Calculated properties

homogeneous gas-phase protolytic reaction between SiClI(CH3)2 and HI producing SiClI2CH3 and CH4; ωB97X-D3(BJ); entropy of reaction at 298 K and 1 bar: -8.0 J/(mol K); ΔZPE_rxn: 8.7 kJ mol⁻¹
the gas-phase oxidative addition Ir(Me-amd)(CO)2 + HI → IrH(Me-amd)I(CO)2, Me-amd: N,N'-dimethylacetamidinate; ωB97X-D3(BJ) (remark: the path may end in a higher isomer of the product); entropy of reaction at 298 K and 1 bar: -166.8 J/(mol K); ΔZPE_rxn: 13.9 kJ mol⁻¹
the gas-phase abstraction Rh(MeCp)(chd) + O → Rh(cyclo[CH2CHCHCHCHCH])(MeCp) + OH, chd: 1,3-cyclohexadiene; ωB97X-D3(BJ); entropy of reaction at 298 K and 1 bar: 37.2 J/(mol K); ΔZPE_rxn: -13.5 kJ mol⁻¹
gas-phase reaction Ta(N(CH3)2)5 + SiH3OH → Ta(N(CH3)2)4(OSiH3) + HN(CH3)2, second reactant: a molecular model of a lone silanol, in its smallest model; surface modeled: silica; ωB97X-D3(BJ); entropy of reaction at 298 K and 1 bar: 25.3 J/(mol K); ΔZPE_rxn: 4.0 kJ mol⁻¹
the gas-phase ligand exchange SnCl2 + SiH2I2 → SnClI + SiH2ClI; ωB97X-D3(BJ); entropy of reaction at 298 K and 1 bar: 11.2 J/(mol K); ΔZPE_rxn: 1.1 kJ mol⁻¹
homogeneous gas-phase protolytic reaction between TiHF3 and H2 producing TiH2F2 and HF; ωB97X-D3(BJ); entropy of reaction at 298 K and 1 bar: 26.2 J/(mol K); ΔZPE_rxn: 6.8 kJ mol⁻¹
homogeneous gas-phase protolytic reaction between Sc(NH2)2Br and NH3 producing Sc(NH2)3 and HBr; ωB97X-D3(BJ); entropy of reaction at 298 K and 1 bar: -7.1 J/(mol K); ΔZPE_rxn: -13.8 kJ mol⁻¹
the gas-phase reaction HfCpCl3 + SiCl(OSiH3)3 → HfCl4 + Si(OSiH3)3(cyclo[CHCHCHCHCH]), second reactant: a molecular model of a chloride; surface modeled: silica; ωB97X-D3(BJ); entropy of reaction at 298 K and 1 bar: -25.3 J/(mol K)
homogeneous gas reaction CrO2Cl2 + SiH3 → CrO2Cl + SiH3Cl (abstraction route); ωB97X-D3(BJ); entropy of reaction at 298 K and 1 bar: 23.9 J/(mol K); ΔZPE_rxn: 5.3 kJ mol⁻¹
gas-phase ligand exchange between NbF5 and In(CH3)3 to form Nb(CH3)F4 and In(CH3)2F; ωB97X-D3(BJ); entropy of reaction at 298 K and 1 bar: 5.6 J/(mol K); ΔZPE_rxn: 1.1 kJ mol⁻¹
gas-phase abstraction Ru(Me-amd)2(CO)2 + OH → Ru(CH3NC(CH3)NCH2)(Me-amd)(CO)2 + H2O, Me-amd: N,N'-dimethylacetamidinate; ωB97X-D3(BJ); entropy of reaction at 298 K and 1 bar: -1.7 J/(mol K); ΔZPE_rxn: -1.0 kJ mol⁻¹
gas-phase abstraction Rh(EtCp)(cod) + H → Rh(cyclo[C(CHCH3)CHCHCHCH])(cod) + H2, cod: 1,5-cyclooctadiene; ωB97X-D3(BJ); entropy of reaction at 298 K and 1 bar: 28.9 J/(mol K); ΔZPE_rxn: -11.9 kJ mol⁻¹
homogeneous gas-phase protolytic reaction between ReCl5 and H2O2 producing Re(OOH)Cl4 and HCl; ωB97X-D3(BJ); entropy of reaction at 298 K and 1 bar: -13.9 J/(mol K); ΔZPE_rxn: -9.6 kJ mol⁻¹
gas-phase reaction of NbBr5 with HN(CH3)2 to form Nb(N(CH3)2)Br4 by proton transfer and HBr elimination; ωB97X-D3(BJ); entropy of reaction at 298 K and 1 bar: -7.3 J/(mol K); ΔZPE_rxn: -13.2 kJ mol⁻¹
the gas-phase oxidative addition Rh(acac)(cod) + SiH2Cl2 → Rh(SiH2Cl)(acac)(cod)Cl, acac: acetylacetonate, cod: 1,5-cyclooctadiene; ωB97X-D3(BJ) (remark: a species has a lower, rearranged form); entropy of reaction at 298 K and 1 bar: -188.5 J/(mol K); ΔZPE_rxn: 8.3 kJ mol⁻¹
gas-phase reaction MoH2Cp2 + cyclo[NHSiH2NHSiH2] → MoH(cyclo[NSiH2NHSiH2])Cp2 + H2, second reactant: a molecular model of a silazane ring of two Si; surface modeled: silicon nitride; ωB97X-D3(BJ) (remark: a structure keeps a stray imaginary mode); entropy of reaction at 298 K and 1 bar: -44.0 J/(mol K); ΔZPE_rxn: -18.6 kJ mol⁻¹
homogeneous gas-phase protolytic reaction between Nb(CH3)3Cl2 and HI producing Nb(CH3)2Cl2I and CH4; ωB97X-D3(BJ); entropy of reaction at 298 K and 1 bar: -10.9 J/(mol K); ΔZPE_rxn: 14.3 kJ mol⁻¹
the gas-phase protolysis Rh(hfac)(CO)2 + H2O2 → Rh(OOH)(CO)2 + Hhfac, Hhfac: hexafluoroacetylacetone (enol), hfac: hexafluoroacetylacetonate; ωB97X-D3(BJ); entropy of reaction at 298 K and 1 bar: 31.6 J/(mol K); ΔZPE_rxn: 3.0 kJ mol⁻¹
homogeneous gas-phase protolytic reaction between GaF3 and CH3CH2OH producing Ga(CH3CH2O)F2 and HF; ωB97X-D3(BJ); entropy of reaction at 298 K and 1 bar: -10.3 J/(mol K); ΔZPE_rxn: -5.8 kJ mol⁻¹
homogeneous gas-phase protolytic reaction between Sn(CH3)4 and CH3CH2OH producing Sn(CH3CH2O)(CH3)3 and CH4; ωB97X-D3(BJ); entropy of reaction at 298 K and 1 bar: -12.8 J/(mol K); ΔZPE_rxn: -2.5 kJ mol⁻¹
gas-phase oxidative addition MoHCp(CO)2 + SiH2Cl2 → MoH2(SiHCl2)Cp(CO)2; ωB97X-D3(BJ) (remark: the bond is only partly broken in the product); entropy of reaction at 298 K and 1 bar: -187.3 J/(mol K); ΔZPE_rxn: 6.1 kJ mol⁻¹
gas-phase ligand exchange between MoHF5 and SiH4 to form MoH2F4 and SiH3F; ωB97X-D3(BJ) (remark: a species has a lower, rearranged form); entropy of reaction at 298 K and 1 bar: 17.8 J/(mol K); ΔZPE_rxn: 1.1 kJ mol⁻¹
addition reaction MoOCl3 + BCl3 → Mo(BCl2O)Cl4 in the gas phase; ωB97X-D3(BJ); entropy of reaction at 298 K and 1 bar: -178.8 J/(mol K); ΔZPE_rxn: 5.6 kJ mol⁻¹
the gas-phase ligand exchange Pt(CH3)3Cp + SiH2Cl2 → Pt(CH3)2CpCl + SiH2ClCH3; ωB97X-D3(BJ); entropy of reaction at 298 K and 1 bar: -6.6 J/(mol K)
gas-phase ligand exchange AlH(CH3)2 + (CH3)3CNH2 → AlH((CH3)3CNH)(CH3) + CH4; ωB97X-D3(BJ); entropy of reaction at 298 K and 1 bar: -45.3 J/(mol K); ΔZPE_rxn: 1.0 kJ mol⁻¹
IrCl3 + Si2H6 → Ir(SiH3)2Cl3 (gas phase, oxidative addition); ωB97X-D3(BJ) (remark: a species has a lower, rearranged form); entropy of reaction at 298 K and 1 bar: -182.3 J/(mol K); ΔZPE_rxn: 12.5 kJ mol⁻¹
homogeneous gas-phase protolytic reaction between RhCl3 and HBr producing RhBrCl2 and HCl; ωB97X-D3(BJ) (remark: a ground state's spin is unsure); entropy of reaction at 298 K and 1 bar: 6.5 J/(mol K); ΔZPE_rxn: 0.9 kJ mol⁻¹
gas-phase abstraction Ti(N(CH3)2)3Cp + OH → Ti(CH3NCH2)(N(CH3)2)2Cp + H2O; ωB97X-D3(BJ); entropy of reaction at 298 K and 1 bar: 12.3 J/(mol K); ΔZPE_rxn: -0.1 kJ mol⁻¹
PtCl2(CO) + GeH4 → PtH(GeH3)Cl2(CO) (gas phase, oxidative addition); ωB97X-D3(BJ) (remark: a species has a lower, rearranged form; the bond is only partly broken in the product); entropy of reaction at 298 K and 1 bar: -141.1 J/(mol K); ΔZPE_rxn: 9.3 kJ mol⁻¹
homogeneous gas-phase protolytic reaction between Al(C2H5)Cl2 and HCl producing AlCl3 and C2H6; ωB97X-D3(BJ); entropy of reaction at 298 K and 1 bar: -12.4 J/(mol K); ΔZPE_rxn: 12.3 kJ mol⁻¹
gas-phase ligand exchange between TiH3Br and AlH3 to form TiH4 and AlH2Br; ωB97X-D3(BJ); entropy of reaction at 298 K and 1 bar: -2.1 J/(mol K); ΔZPE_rxn: -0.8 kJ mol⁻¹
gas-phase abstraction Rh(MeCp)(chd) + CH3 → Rh(cyclo[C(CH2)CHCHCHCH])(chd) + CH4, chd: 1,3-cyclohexadiene; ωB97X-D3(BJ); entropy of reaction at 298 K and 1 bar: -7.0 J/(mol K); ΔZPE_rxn: 3.4 kJ mol⁻¹